When monoclinic (P21/c) Hf0.5Zr0.5O2 with Co on 9.38% of the cation sites and compensating vacancies on 4.69% of the O sites (stress-free, one quasi-random Zr15Hf14Co3O61 cell) is calculated with PBEsol (remark: not checked against measurements), the total energy relative to the ferroelectric orthorhombic phase (Pca21) is -51.1 meV per formula unit.

We ran ωB97M-V without VV10//ωB97X-D3(BJ) on gaseous ZnMe(OiPr) (name: isopropoxo(methyl)zinc) and found that its dipole moment is 1.27 D.

When the aqueous oxidation of the Si-Si bond of Si(OH)-Si across the dimer of a nine-atom cage cut from Si(100) and capped with H (a cluster model of silicon) by H2O2 (3 additional explicit water molecules, 1 M etchant, stepwise oxidation) is calculated with r2SCAN-D4/SMD//B3LYP-D4 (remark: this method missed its lab check), the ΔG‡ at 25 °C (maximum rise in G from the reactants or any prior minimum) is 60.7 kJ/mol and the lg(k/s⁻¹) per bond from Eyring theory at 25 °C and c(etchant) = 1 mol/L is 2.2.

We ran HSE06 ΔSCF on r2SCAN geometries on the F-Al pair (FO–AlGa) in β-Ga2O3 (C2/m) (charge +1, on the Ga site with 6 O at 1.94 to 2.07 Å and the O site with 3 Ga at 1.84 to 1.94 Å, atom: F with 2 Ga at 1.95 to 2.25 Å and 1 Al at 2.02 Å, part of the defect) (remark: such values missed their lab check, which had only other elements) and found that its F 1s BE shift referenced to the fluorine-on-oxygen defect with charge +1 is 0.22 eV.

We ran PBEsol ΔSCF on r2SCAN+rVV10 geometries on a Si atom (in ClSi; bonded to Cl, and to 3 Ru of the surface) of reacted Si2Cl6 (split into ClSi (on Ru), 3 × Cl (on Ru) and Cl2Si (on Ru)) on bare (0001)-oriented ruthenium surface (surface coverage 0.99 nm⁻²) (remark: not checked against measurements; other products may be lower) and found that its Si 2p3/2 core-level shift relative to Si bonded to 3 Cl and one Si in gas-phase Si2Cl6 after adding the work function of the adsorbate-free surface is -3.91 eV.

We ran PBE0-D3(BJ)//ωB97X-D3(BJ) on the gas-phase reaction RuCp2 + Si(NH2)4 → Ru(NH2)Cp + Si(NH2)3(cyclo[CHCHCHCHCH]) (second reactant: a molecular model of an amino group; surface modeled: silicon nitride) (remark: not checked against measurements; another of the model's groups binds in the highest saddle, which may lie too low) and found that its enthalpy change at 298 K from the separated reactants to the singlet activated complex of step 2 of 2 is 270.3 kJ/mol.

We ran PBE0-D3(BJ) on r2SCAN+rVV10 geometries on the reaction Si-O + HF → Si-F + H-O of one molecule with one Si-O bond in organosilicate glass (SiCOH) with one methyl group to each Si (modelled as Si22C22O33H66) (mean over 3 typical bonds) (remark: barely checked against measurements; the glass is a bond-switching model; probably about 0.2 eV too low, to judge by coupled cluster on molecules; at some sites a higher saddle may lie on the way) and found that its transition-state energy relative to the gas-phase molecule and pristine glass is 1.01 eV and its activation energy relative to the molecule's lowest-energy state next to the bond is 1.31 eV.

We ran HSE06-D3(BJ)//r2SCAN+rVV10 on the etch step (*Ge)(*GeH)2GeH + H2O(g) + NH3(g) → (*Ge)(*GeH)2Ge(OH) + H2(g) + NH3(g) (H2O replacing H, with NH3 as the proton's relay) on H-terminated Ge(110) (one H per surface Ge atom) (1.36 nm² supercell) (remark: not checked against measurements) and found that its coadsorption energy E_coads of both reactant molecules (negative = bound) is -0.57 eV, its reaction energy from separated reactants to separated products is 0.09 eV, its energy of reaction from infinitely separated reactants to surface-bound products prior to desorption is -0.23 eV and its desorption energy E_des of both gas-phase products is 0.32 eV.

We ran r2SCAN+rVV10 on the etch step (*Si)2SiF2 → the surface without it + SiF2(g) (SiF2 leaving; once the site has reacted with 1 F2) on F-terminated Si(100)-(2×1), one F per dimer atom (surface unit cell of 1.18 nm²) and found that its ZPE correction to the reaction energy toward the non-interacting products is -0.11 eV.

We ran r2SCAN on r2SCAN+rVV10 geometries on the adsorbed product of the step O-Hf(NMe2)3* → O-Hf(NMe2)(NMeCH2)* + HNMe2 (earlier: Hf(NMe2)4 binds at O-H and loses NMe2 as HNMe2) on (-111)-oriented monoclinic HfO2 after surface hydroxylation (2.3 × 10¹⁴ terminal and 2.3 × 10¹⁴ bridging OH groups/cm²) (surface coverage 0.76 nm⁻²) (remark: the product may have lower forms) and found that its E_vac(with adsorbate) − E_vac(without adsorbate) is -0.50 eV.

When the etch step (*O)Si(CH3)3 + HF(g) → *OH + SiF(CH3)3(g) (HF breaking the last Si-O back bond) on α-cristobalite SiO2 cut along the (101) plane and hydroxylated to 4.9 Q³ Si–OH groups per nm² (1.63 nm² supercell) is calculated with transition-state theory on r2SCAN+rVV10 (remark: this method missed its lab check on barriers; a lower path may exist), the log10 of the elementary-step rate per free surface site in s⁻¹ from the gas at p = 1 Torr and T = 250 °C is -5.2, the log10 of the elementary-step rate per free surface site in s⁻¹ from the gas at p = 1 Torr and T = 600 °C is -2.2, the base-10 logarithm of the first-order rate constant in s⁻¹ for reaction of the adsorbed reactant at 25 °C is -11.6, the base-10 logarithm of the first-order rate constant in s⁻¹ for reaction of the adsorbed reactant at 250 °C is -1.0 and the base-10 logarithm of the first-order rate constant in s⁻¹ for reaction of the adsorbed reactant at 600 °C is 4.6.

We ran r2SCAN on an In atom (neighbours O at 2.06, 2.09, 2.22, 2.23 and 2.35 Å; nearest metal Zn at 3.26 Å; 2.27 Å from the defect) at an O vacancy (charge +1; the missing O was bonded to 4 In; nearest metals In at 1.7 Å, In at 2.2 Å, In at 2.3 Å, In at 2.4 Å and Zn at 3.7 Å) in amorphous In-Ga-Zn-O (In:Ga:Zn = 5:1:6) (remark: a learned potential made the glass; it may ionize in a larger cell; this form is never the stable one in HSE06) and found that its s-like net spin within the atom's PAW radius is 0.007 electrons, its p-electron spin moment of the atom within its PAW sphere is -0.001 electrons and its local d spin magnetization in the PAW sphere is 0.000 electrons.

We ran HSE06 on r2SCAN geometries on a Ga atom (bonded to 5 O; 3.37 Å from the defect) at an O vacancy holding one H (charge -1; as H on metal; the missing O was bonded to 2 In and 1 Ga; nearest metals Ga at 1.8 Å, In at 2.2 Å, In at 2.2 Å, Ga at 3.4 Å and In at 3.5 Å) in amorphous In-Ga-Zn oxide (In:Ga:Zn = 2:3:1) (remark: such values missed their lab check; a learned potential made the glass; it may ionize in a larger cell; metals trap two of the electrons, and in HSE06 such forms are almost never as stable as charge +1; includes a lasting rearrangement of the glass) and found that its ⁷¹Ga quadrupole coupling C_Q (eQV_zz/h) is 9.7 MHz.

When interstitial H near the interface of SiO2 on the polar faces of 4H-SiC (0.3 Å into the amorphous SiO2 from interface 2, the C face, (000-1), of 4H-SiC against SiO2, bonded to 1 C + 1 Si at charge +1, bonded to 1 Si at charge -1) is calculated with HSE06 (remark: one site in one model), the spin-only total magnetic moment of the supercell, charge state +1 is 0.00 μB, the distance from the H atom to its nearest bonded neighbor, C, in the +1 charge state is 1.118 angstrom and the intrinsic atomic orbital charge, H atom, q = +1 is 0.23 e.

When the gas-phase dissociative electron attachment e⁻ + Ta(NMe2)3 → Ta(NMe2)2⁻ + NMe2 is calculated with B2GP-PLYP-D3(BJ)//ωB97X-D3(BJ) (remark: not checked against measurements; spin-contaminated), the thermodynamic threshold (T = 0 K) is 3.91 eV.

We ran r2SCAN+rVV10+SOC on intralayer Se_i in freestanding 1L-WSe2 (2H, biaxial strain ε = +2%) (remark: such values missed their lab check) and found that its ε(+/2+) − Ev is -0.55 eV, its Ec − ε(+/2+) is 1.72 eV and its vacuum-referenced (+2/+1) charge transition level is -5.72 eV.

When a Br atom (bonded to 3 Cu of the surface; one of 2 alike) of reacted GeBr4 (split into Br2Ge (on Cu) and 2 × Br (on Cu)) on bare (111)-oriented copper surface (surface coverage 1.14 nm⁻²) is calculated with r2SCAN ΔSCF on r2SCAN+rVV10 geometries (remark: not checked against measurements; other products may be lower), the Br 3d5/2 binding energy shift relative to Br bonded to Ge in gas-phase GeBr4 (work function of the adsorbate-free surface added) is -2.85 eV, the initial-state contribution to the Br 3d5/2 core-level shift relative to Br bonded to Ge in gas-phase GeBr4, with the work function of the adsorbate-free surface added is -0.20 eV and the final-state component ΔE_final of the Br 3d5/2 shift from Br bonded to Ge in GeBr4 gas, after addition of the work function of the surface without adsorbate is -2.65 eV.

We ran ωB97M-V/C-PCM//B3LYP-D4 on the reaction between H3PO4 and SiH(OSiH3)3 in aqueous solution giving Si(OSiH3)3(OP(O)(OH)2) and H2 (un-ionized molecules at 1 M in pure water, without explicit solvation) (remark: checked against only a few measurements) and found that its Gibbs free energy of reaction at 25 °C is -82.4 kJ/mol.

We ran HSE06 on the vacancy-Hf pair (VGa–HfIn) in indium gallium zinc oxide (InGaZnO4) (P2/m) (Ga and Zn ordered in rows, charge -1, spin 1/2, on the In site with 6 O at a mean 2.19 Å, about C1 symmetry, nucleus: Zn with 4 O at 1.95 to 2.00 Å, 1.96 Å from the atom with the most spin, the higher in isotropic coupling's size of 2 such) (remark: the sign means little, as η is near 1) and found that its quadrupole coupling constant of ⁶⁷Zn is 10.1 MHz and its EFG asymmetry (Vxx − Vyy)/Vzz is 1.

We ran DD-PBE0 on fluorine substituting for oxygen in amorphous indium zinc oxide with In:Zn = 1:2 (on O site, pre-defect bond distances to Zn/In/In = 1.88/2.03/2.05 Å) (remark: a learned potential made the glass; not checked against measurements; one site in one model) and found that its Ec − ε(-/+) is -0.15 eV.

We ran ωB97M-V/SMD//B3LYP-D4 with no outer waters on the aqueous conversion of [In(OH)2(H2O)4]⁺ (octahedral, singlet) to [In(OH)2(H2O)3]⁺ (trigonal bipyramidal, singlet) (balanced by liquid water) (remark: not checked against measurements) and found that its change in standard Gibbs free energy at 25 °C is 12.0 kJ/mol.

When an O monovacancy (VO) in monoclinic ZrO2 (P21/c) (charge -1, spin 1/2, on the O site with 4 Zr at a mean 2.21 Å, about C1 symmetry, nucleus: Zr with 6 O at 2.07 to 2.26 Å, 3.43 Å from the atom with the most spin) is calculated with DD-PBE0 on HSE06 geometries (remark: hardly checked against measurements for such a metal; the orbital term is left out, and may be large; the isotropic part lacks core polarization), the b(⁹¹Zr) (axial hf coupling, A∥ = a + 2b) is -4.47 MHz.

We ran ωB97M-V/SMD//B3LYP-D4 with no outer waters on aqueous [RuOF5]⁻ (octahedral, singlet) (remark: a closed shell was kept, though an open one is lower) and found that its smallest Wiberg bond order among the Ru–F bonds is 0.47, its maximum Ru–F Wiberg bond index is 0.50 and its Ru–oxo bond order (Wiberg) is 1.98.

When a C atom (bonded to H, 2 C and Ru; C-C 1.42 to 1.43 Å, C-Ru 2.13 Å; one of 2 alike) of gaseous (benzene)(1,3-cyclohexadiene)ruthenium (Ru(C6H6)(chd)) (isolated, in vacuum) is calculated with RPBE ΔSCF on r2SCAN+rVV10 geometries (remark: its lab check passed, but lacked some of these elements), the C 1s binding energy (referenced to the vacuum level, calibrated to one measured line) is 289.66 eV and the C 1s chemical shift referenced to the carbon atom bonded to 4 H in the free CH4 molecule is -1.18 eV.

When the gas-phase reaction Be(NEt2)2 → Be(NHEt)(NEt2) + C2H4 is calculated with transition-state theory on ωB97M-V//PBE0-D3(BJ) (remark: not checked against measurements), the log10 k_uni (s⁻¹) in the high-pressure limit at 200 °C is -18.5, the log10 k_uni (s⁻¹) in the high-pressure limit at 300 °C is -12.9 and the log10 k_uni (s⁻¹) in the high-pressure limit at 400 °C is -8.9.

When bis(cyclopentadienyl)ruthenium adsorbed on a full inhibitor layer of butanal (bound by butanal → C4H8O*; 0.9 per nm²) on non-crystalline Si3N4 with 4.3 surface NH2 and 4.3 surface NH per square nanometer (supercell area 1.16 nm², p_gas = 10 Pa) is calculated with transition-state theory on r2SCAN+rVV10 (remark: not checked against measurements; one patch of a glass that a learned potential made; the slab has a lower form; with estimated vibrations), the lg θeq for molecular adsorption at 250 °C, with no reactions considered is -4.3.

We ran optB88-vdW//rev-vdW-DF2 on the reaction Al(C2H5)* → Al* + C2H5* on Al-terminated Al3Ta(110) (remark: this method puts whole depositions too far uphill) and found that its reaction energy with each species adsorbed separately is -0.12 eV.

We ran PBEsol on a 3-atom Bi cluster on Mo(110) (unreacted with the surface) (remark: the same calculation in r2SCAN+rVV10 missed its lab check) and found that its energy of the heaped or upright form less the flat-lying form is 3.08 eV.

We ran LAK + Boltzmann transport with a constant mean free path on θ-Ni2Si (r2SCAN-optimized geometry) (remark: not checked against measurements; the lattice has imaginary phonons at 295 K in one or more functionals) and found that its transverse orbital magnetoresistance ratio averaged over three axes for field times mean free path of 100 T nm is 0.72 %, its transverse orbital magnetoresistance ratio averaged over three axes for field times mean free path of 1000 T nm is 19 %, its longitudinal orbital magnetoresistance Δρ/ρ at Bℓ = 100 T nm, averaged over three axes is 0.33 % and its longitudinal orbital magnetoresistance Δρ/ρ at Bℓ = 1000 T nm, averaged over three axes is 8.5 %.

We ran r2SCAN on an O atom (neighbours Ga at 1.84 Å (which has 3 O), Ga at 1.89 Å (4 O), Zn at 2.01 Å (4 O); 1.87 Å from the defect) at an O vacancy holding one H (charge -1; as H on metal; the missing O was bonded to 3 Ga; nearest metals Ga at 1.4 Å, In at 2.1 Å, Zn at 2.4 Å, Ga at 3.3 Å and Ga at 3.4 Å) in amorphous In-Ga-Zn-O (In:Ga:Zn = 1:3:2) (remark: not checked against measurements; a learned potential made the glass; metals trap two of the electrons, and in HSE06 such forms are almost never as stable as charge +1; without the cell's charged background, about 0.2 eV higher per unit of positive charge; with the core hole its sign may differ) and found that its initial-state O 1s core-level shift (CLS) from the mean O binding energy in the defect-free film is -0.25 eV and its initial-state ΔBE(O 1s) vs. the same atom without the defect is -0.83 eV.

When isolated Y atom on free-standing monolayer 1H-MoS2 containing a tilt grain boundary of misorientation angle 21.8° made of 5- and 7-membered rings with S-S homoelemental bonds is calculated with rev-vdW-DF2 on r2SCAN+rVV10 geometries (remark: not checked against measurements; assumes that the spin changes freely; leaving the opening costs more), the cross-layer diffusion barrier starting at the landing site is 1.12 eV.

We ran r2SCAN+rVV10 on r2SCAN geometries on an Cu atom inserted into amorphous SiOCN containing 11% H (charge state -1, EF at midgap, averaged over the lowest-energy site of each cell) (remark: not checked against measurements; the glass is a bond-switching model) and found that its solution energy relative to bulk Cu is 2.19 eV and its dissolution energy with respect to a free Cu atom is -1.95 eV.